DFT results

Crystal & System & Theory & Remark & Result \\
\hline
otherwise bare GaN(10$\bar{1}$0) & reaction H* + H* → H2(g) (recombinative desorption) at two bonded surface atoms (In-H and N-H), slab model with a 1.32 nm² lateral cell & r²SCAN+rVV10 & - & difference in zero-point energy between the separated products and the reactant state (products minus reactant) -0.21 eV \\
clean surface of amorphous Al$_2$O$_3$ & ligand transfer O* + TiF4 → O-TiF3* + F*, which hands F to a top Al atom (originally bonded to 3 O), periodic surface cell, 1.11 nm² in area & r²SCAN+rVV10 & includes a rearrangement of the surface; one patch of a glass that a learned potential made & zero-point energy correction to the reaction energy, from separated reactants to product 0.03 eV \\
Si0.5Ge0.5(100)-(2×1), with one H on each dimer atom & etch step (*Ge)(*GeH)(*Si)SiH + H2O2(g) → (*GeH)(*Si)SiH(OH) + *Ge(OH) (H2O2 breaking the Si-Ge back bond), at the Si that starts bonded to H at 1.49, Si at 2.36, Ge at 2.40 and Ge at 2.45 Å, whose 2.40 Å bond breaks, 1.22 nm² cell & r²SCAN+rVV10 & one random arrangement of the alloy & ZPE correction to the reaction energy (separated reactants → product) 0.07 eV \\
Ge(111) with a single bromine atom chemisorbed on each first-layer germanium atom & etch step (*Ge)3GeBr + Br2(g) → (*Ge)2GeBr2 + *GeBr (Br2 breaking the Ge-Ge back bond), simulation box with 1.25 nm² in-plane area & r²SCAN+rVV10 & other bonds change too & ZPE correction to the reaction energy (separated reactants → product) -0.03 eV \\
uncovered (110) surface of SnO$_2$ in the rutile structure & ligand transfer O* + NbF5 → O-NbF4* + F*, which hands F to a top Sn atom (originally bonded to 5 O), periodic surface cell, 1.29 nm² in area & r²SCAN+rVV10 & sensitive to the slab's thickness; the ligand ends on another atom & zero-point energy correction to the reaction energy, from separated reactants to product 0.07 eV \\
Si(110), with one H on each top Si atom & etch step (*Si)(*SiH)SiF2 + F2(g) → (*Si)SiF3 + *SiHF (F2 breaking the Si-Si chain bond; once the site has reacted with 1 HF), 1.25 nm² cell & r²SCAN+rVV10 & the molecule's second half may instead land elsewhere or escape & ZPE correction to the reaction energy (separated reactants → product) 0.11 eV \\
amorphous Zn2SiO4 & reaction Zn-O + H2 → Zn-H + H-O of one molecule with one Zn-O bond, at one 2.07 Å bond picked as typical, with the attacked Zn bonded to 5 O, and the leaving O to 1 Si and 3 Zn at angles of 96°, 117° and 121° to the bond & r²SCAN+rVV10 & a learned potential made the glass; other bonds change too; reducing the cations instead may be far more favourable & ZPE-corrected minus uncorrected reaction energy (both measured from the free gas and the empty glass) 0.23 eV \\
amorphous Si$_2$N$_2$O with NH$_2$, OH and NH surface densities of 1.7, 3.4 and 3.4 nm⁻², respectively & etch step (*N)(*O)2Si(NH2) + HF(g) + H2O(g) → (*N)(*O)SiF(NH2) + *OH + H2O(g) (HF breaking the Si-O back bond, with H2O as the proton's relay), Si site with initial bond lengths Si-O 1.63, 1.64 Å and Si-N 1.71, 1.72 Å, breaking the 1.63 Å bond, 1.18 nm² cell & r²SCAN+rVV10 & its edge-sharing tetrahedra may be unusually reactive; one patch of a glass that a learned potential made; one site of one small amorphous model; the surface is metastable, as it has a lower form & zero-point vibrational energy (ZPVE) correction to the reaction energy, with reactants and products at infinite separation 0.12 eV \\
F-covered amorphous SiO$_2$ (4.1 F atoms/nm²) & etch step (*O)SiF3 + CF3(g) → *O• + SiF3(CF3)(g) (CF3• breaking the last Si-O back bond, from the Si side; once the site has reacted with 2 HF), four-coordinate silicon site, initial bond distances 1.56, 1.57 and 1.57 Å to fluorine and 1.60 Å to oxygen, 1.45 nm² cell & r²SCAN+rVV10 & one patch of a glass that a learned potential made; one site of one small amorphous model; other bonds change too; the surface is metastable, as it has a lower form & ZPE(separated products) − ZPE(separated reactants) 0.02 eV \\
non-crystalline Si$_3$N$_4$ with surface concentrations [NH$_2$] = 4.3 nm⁻² and [NH] = 4.3 nm⁻² & etch step (*N)2(*NH)Si(NH2) + HF(g) + HF(g) → (*N)2SiF(NH2)···*NH2 + HF(g) (HF adding across the Si-N back bond (to *NH), with a second HF as the proton's relay), the Si atom with initial neighbours N 1.71 Å, N 1.71 Å, N 1.81 Å, N 1.85 Å, 1.16 nm² slab cell & r²SCAN+rVV10 & its edge-sharing tetrahedra may be unusually reactive; one patch of a glass that a learned potential made; one site of one small amorphous model; other bonds change too; the surface is metastable, as it has a lower form & zero-point vibrational energy (ZPVE) correction to the reaction energy, with reactants and products at infinite separation 0.14 eV \\
MgSiO$_3$ (amorphous) & reaction Si-O + HBr → Si-Br + H-O of one molecule with one Si-O bond, at a representative 1.62 Å Si–O bond, with the attacked Si coordinated by 4 O, and the leaving O by 1 Si and 2 Mg at 100° and 141° to that bond & r²SCAN+rVV10 & a learned potential made the glass; other bonds change too; the molecule falls apart with no barrier; the attacked bond doesn't fully break; includes a lasting rearrangement of the glass & ZPE-corrected minus uncorrected reaction energy (both measured from the free gas and the empty glass) 0.15 eV \\
otherwise clean GaAs(111)B-2×2 & reaction C2H5* → H* + C2H4(g) (β-hydride elimination; the group's β H atom goes to a surface As atom that is bonded to its site) at two atoms of one trimer (As-C2H5 and bare As), 1.66 nm² cell & r²SCAN+rVV10 & other bonds change too; the surface rearranged as it relaxed & difference in zero-point energy between the separated products and the reactant state (products minus reactant) -0.19 eV \\